Task: estimate the r2SCAN with HSE06 band edges result for a silver substitutional on barium in tetragonal barium titanate (best-case growth conditions for incorporation, μ_Ag = 0 eV and μ_Ba = -5.78 eV with the elemental standard states as zero) (remark: the perfect host is probably unstable at 0 K; not checked against measurements).
Answer: defect formation energy of the +1 charge state for E_F at the valence band edge 1.05 eV, defect formation energy of the -1 charge state for E_F at the valence band edge 2.90 eV and ΔH_f (E_F = E_VBM + E_g/2) 1.25 eV

Q: What does r2SCAN+rVV10 with HSE06 band edges give for an iodine substitutional on arsenic in cubic ordered In0.75Al0.25As [P-43m] (ordered alloy, at the chemical-potential limit that minimizes the defect formation energy, μ_I = -1.06 eV and μ_As = -0.72 eV referenced to the elements) (remark: not converged with the cell's size; not checked against measurements)?
A: The defect formation energy of the +2 charge state for E_F at the valence band edge is -0.05 eV and the ΔH_f (E_F = E_VBM + E_g/2) is 0.99 eV.

Q: What does r2SCAN with HSE06 band edges give for an interstitial silver atom in monoclinic ordered Sc0.125Al0.875N [Cm] (ordered alloy, at the chemical-potential limit that minimizes the defect formation energy, μ_Ag = 0 eV referenced to the element) (remark: a lower state may be missing; the defect may not keep this charge in a larger cell; an unsure finite-size correction; not checked against measurements)?
A: The defect formation energy of the +4 charge state for E_F at the valence band edge is 2.96 eV.

Task: estimate the r2SCAN with HSE06 band edges result for an erbium substitutional on hafnium in t-hafnium oxide (best-case growth conditions for incorporation, μ_Er = -8.21 eV and μ_Hf = -9.07 eV with the elemental standard states as zero) (remark: the guest's 4f shell is frozen; not checked against measurements).
Answer: defect formation energy of the +1 charge state for E_F at the valence band edge 0.01 eV and defect formation energy of the 0 charge state for E_F at the valence band edge 1.90 eV

Task: estimate the r2SCAN+rVV10 with HSE06 band edges result for Ni on Al's site in Al4Sb3As [P-43m] (an ordered alloy, in the growth that favours it most, with chemical potentials relative to the elements of -0.86 eV for Ni and -0.48 eV for Al) (remark: the defect may not keep this charge in a larger cell; not checked against measurements).
Answer: defect formation energy of the +2 charge state for E_F at the valence band edge 3.09 eV

Q: What does r2SCAN with HSE06 band edges give for interstitial Ar in wurtzite BeO [P63mc] (in the growth that favours it most, with chemical potentials relative to the elements of 0 eV for Ar) (remark: a lower state may be missing; not checked against measurements)?
A: The defect formation energy of the +1 charge state for E_F at the valence band edge is 9.97 eV, the defect formation energy of the 0 charge state for E_F at the valence band edge is 12.84 eV, the defect formation energy of the -1 charge state for E_F at the valence band edge is 21.04 eV, the defect formation energy of the -2 charge state for E_F at the valence band edge is 29.02 eV, the defect formation energy of the -3 charge state for E_F at the valence band edge is 38.85 eV and the ΔH_f (E_F = E_VBM + E_g/2) is 12.84 eV.

Q: What does r2SCAN with HSE06 band edges give for an indium substitutional on titanium in cubic strontium titanate (best-case growth conditions for incorporation, μ_In = -3.1 eV and μ_Ti = -8.87 eV with the elemental standard states as zero) (remark: not checked against measurements)?
A: The defect formation energy of the +1 charge state for E_F at the valence band edge is 1.35 eV.

Q: What does r2SCAN with HSE06 band edges give for a cadmium substitutional on yttrium in monoclinic Al3YN4 [Cm] (ordered alloy, at the chemical-potential limit that minimizes the defect formation energy, μ_Cd = 0 eV and μ_Y = -2.89 eV referenced to the elements) (remark: the host itself is unstable; the chemical potentials are unsure; not checked against measurements)?
A: The defect formation energy of the +2 charge state for E_F at the valence band edge is 0.64 eV, the defect formation energy of the 0 charge state for E_F at the valence band edge is 1.57 eV, the defect formation energy of the -1 charge state for E_F at the valence band edge is 2.79 eV and the ΔH_f (E_F = E_VBM + E_g/2) is 0.94 eV.

Q: What does r2SCAN with HSE06 band edges give for an interstitial nitrogen atom in macedonite (lead titanate) (dopant-favourable growth limit, μ_N − μ_N(elemental) = -1.03 eV) (remark: a lower state may be missing; the defect may not keep this charge in a larger cell; not checked against measurements)?
A: The defect formation energy of the +4 charge state for E_F at the valence band edge is 2.73 eV.

Task: estimate the r2SCAN+rVV10 with HSE06 band edges result for a cerium substitutional on tin in tetragonal tin monoxide (best-case growth conditions for incorporation, μ_Ce = -5.46 eV and μ_Sn = 0 eV with the elemental standard states as zero) (remark: an unsure finite-size correction; not checked against measurements).
Answer: defect formation energy of the +2 charge state for E_F at the valence band edge 2.17 eV, defect formation energy of the +1 charge state for E_F at the valence band edge 1.65 eV and ΔH_f (E_F = E_VBM + E_g/2) 1.79 eV

Task: estimate the r2SCAN+rVV10 with HSE06 band edges result for interstitial Co in 2H-MoTe2 [P63/mmc] (in the growth that favours it most, with chemical potentials relative to the elements of 0 eV for Co) (remark: a lower state may be missing; the defect may not keep this charge in a larger cell; not checked against measurements).
Answer: defect formation energy of the +2 charge state for E_F at the valence band edge 1.28 eV

Q: What does HSE give for an interstitial chromium atom in ordered Hf0.5Zr0.5O2 [P-1] (ordered alloy, elemental reference states for all atomic chemical potentials) (remark: a lower state may be missing; a hybrid suits this metal reservoir poorly; not checked against measurements)?
A: The defect formation energy of the 0 charge state for E_F at the valence band edge is 3.94 eV and the defect formation energy of the -1 charge state for E_F at the valence band edge is 9.06 eV.

Task: estimate the HSE result for C on O's site in α-Al2O3 [R-3c] (with the pure elements as reservoirs) (remark: not checked against measurements).
Answer: defect formation energy of the +5 charge state for E_F at the valence band edge -2.24 eV

Task: estimate the r2SCAN with HSE06 band edges result for a potassium substitutional on gallium in cubic ordered Ga0.75Al0.25P [P-43m] (ordered alloy, at the chemical-potential limit that minimizes the defect formation energy, μ_K = -0.84 eV and μ_Ga = -0.66 eV referenced to the elements) (remark: not converged with the cell's size; the defect may not keep this charge in a larger cell; not checked against measurements).
Answer: defect formation energy of the +3 charge state for E_F at the valence band edge 4.87 eV

Q: What does r2SCAN with HSE06 band edges give for a rhodium substitutional on carbon in orthorhombic silicon carbodiimide nitride [Aea2] (Δμ_Rh = 0 eV, Δμ_C = 0 eV, relative to the elemental phases) (remark: the host itself is unstable; the chemical potentials are unsure; not converged with the cell's size; an unsure finite-size correction; not checked against measurements)?
A: The defect formation energy of the -3 charge state for E_F at the valence band edge is 17.21 eV, the defect formation energy of the -4 charge state for E_F at the valence band edge is 22.95 eV and the defect formation energy of the -5 charge state for E_F at the valence band edge is 29.51 eV.

Q: What does HSE give for Ir on Zn's site in Zn4SeS3 [P-43m] (an ordered alloy, with the pure elements as reservoirs) (remark: a hybrid suits this metal reservoir poorly; not checked against measurements)?
A: The defect formation energy of the -2 charge state for E_F at the valence band edge is 8.72 eV.